Si-terminated FeB-type TiSi(100) with a flat, clean surface, cut with its top layer 0.57 Å above the next (Si) layer, primitive surface cell | r2SCAN (remark: not checked against measurements) | interband share of electron reflection 0.24
hcp Ru(10-10) with a flat, clean surface, cut with its top layer 0.78 Å above the next, primitive surface cell | r2SCAN (remark: not checked against measurements) | interband share of electron reflection 0.46
fcc iridium (111) with a clean, smooth surface, (1×1) surface cell | r2SCAN (remark: not checked against measurements) | interband share of electron reflection 0.39
fcc Cu(332) with a flat, clean surface, primitive surface cell | r2SCAN (remark: not checked against measurements) | interband share of electron reflection 0.00
Pd/Si-terminated Fe2P-type Pd2Si(0001) with a flat, clean surface, cut with its top layer 1.75 Å above the next (Pd/Si) layer, termination variant 1, primitive surface cell | r2SCAN (remark: not checked against measurements) | interband share of electron reflection 0.14
Co/Si-terminated B20 CoSi(100) with a flat, clean surface, cut with its top layer 1.32 Å above the next (Co/Si) layer, primitive surface cell | r2SCAN (remark: not checked against measurements; leaves out conduction by topological surface states) | interband share of electron reflection 0.48
Mo-terminated A15 Mo3Al(111) with a flat, clean surface, (1×1) surface cell | r2SCAN (remark: not checked against measurements) | interband share of electron reflection 0.63
Al-terminated D022 Al3V(001) with a flat, clean surface, (1×1) surface cell | r2SCAN (remark: not checked against measurements) | interband share of electron reflection 0.01
Al-terminated D022 Al3Ta(001) with a flat, clean surface, primitive surface cell | r2SCAN (remark: not checked against measurements) | interband share of electron reflection 0.03
Si-terminated C54 TiSi2(010) with a flat, clean surface, cut with its top layer 0.62 Å above the next (Si) layer, primitive surface cell, with a the shortest axis and c the longest | r2SCAN (remark: not checked against measurements) | interband share of electron reflection 0.16
Si-terminated fluorite CoSi2(111) with an ordered adlayer of one H atom per primitive surface cell, cut with its top layer 0.77 Å above the next (Co) layer, primitive surface cell | r2SCAN (remark: not checked against measurements; the layer's order was imposed; the layer has no moiré or disorder to scatter from) | interband share of electron reflection 0.46